Compound, Symmetry, Case, Functional, Remark, Result
AlB₃P₂As₂, P3m1, -, PET-OMat-S (machine-learned potential), -, volume 14.6 Å³ per atom
cubic aluminum arsenide, -, (111) plane strained biaxially by -2%, GFN1-xTB (tight binding), -, "energy relative to the unstrained cell 7.419 meV/atom; mean in-plane stress, positive in tension -2.810 GPa"
La3Fe6SiGe2, C2/m, -, DFT (PBEsol), doubtful: it relaxed to a cell whose proportions differ from the given one's by over 8%, net magnetic moment 0.62 μB per atom
AgNiTe₂, R3̄m, -, DFT (PBEsol), -, "resistivity times mean free path, ρλ (mean over directions) 10.28 10⁻¹⁶ Ω m²; resistivity times mean free path, ρλ (in the basal plane) 9.055 10⁻¹⁶ Ω m²; resistivity times mean free path, ρλ (along c) 14.08 10⁻¹⁶ Ω m²; Poisson's ratio (Hill average) 0.362; longitudinal speed of sound in a polycrystal 3.705 km/s; transverse speed of sound in a polycrystal 1.721 km/s"
AlIn₃N₄, P4̄3m, -, HISS, -, calculated smallest direct gap 2.377 eV
Cu₂MnTiS₂Se₂, Fmm2, -, PBEsol+SOC, not the ground state, calculated band gap 0.56 eV
Ag2ZnGeSe3S, Cm, -, HSE06 hybrid DFT, -, volume 24.2 Å³ per atom
InGaNSb, R3m, -, r2SCAN meta-GGA, -, lowest optical phonon at the zone centre (negative if imaginary) 10.10 cm⁻¹
Y₂Ir₂In, Immm, "+3% (100) biaxial strain, out-of-plane dimension fixed", DFT (PBEsol), -, lowest optical phonon at the zone centre (negative if imaginary) 75.62 cm⁻¹
Ti₂TaV₃C₄, C2, -, HSE06 hybrid DFT, -, calculated band gap 0.00 eV
Cd₃Zn₂Te₅, I4̄m2, -, TASK, -, hole mass (harmonic mean over directions) 0.279 m_e
ScPtNiCu, Pmmm, -, DFT (PBEsol), without LO-TO splitting, highest zone-center phonon frequency 273 cm⁻¹
RbScO2, P63/mmc, at 6 GPa, TPSSh, -, calculated band gap 4.55 eV
HfTaGaC, P-3m1, -, DFT (PBEsol), -, resistivity at 300 K 31.2 μΩ cm
Li3CoO4, Cmmm, -, r2SCAN meta-GGA, not the ground state; doubtful: the gap is so narrow that the bands may be inverted, mean electron effective mass 0.53 electron masses
MgHfPtZn, F4̄3m, (001) plane strained biaxially by +0.75%, HSE12s, -, calculated band gap 0.00 eV